First-principles data

Compound  Space group  System  Method  Remark  Result
IrCo11  #187  -  DFT-PBEsol  -  DOS within ~0.4 eV of EF 1.040 states/eV per atom; spin polarization near the Fermi level -35.75 %; arithmetic mean of the Voigt and Reuss shear moduli 124.2 GPa; Hill Young's modulus EH 319.1 GPa; elastic stiffness c11 436.6 GPa; elastic stiffness c12 195.7 GPa
Mg3Ag2Al7  #166  Sn(Al) center (7-fold site), 1 out of 28  DFT (r2SCAN)  doubtful  DOS within ~0.4 eV of EF 0.313 states/eV per atom
Nb2MoSi2  #127  -  DFT-PBEsol  -  DOS within ~0.4 eV of EF 0.632 states/eV per atom
Ti4Si2CN  #164  -  hybrid DFT (HSE06)  -  DOS within ~0.4 eV of EF 0.319 states/eV per atom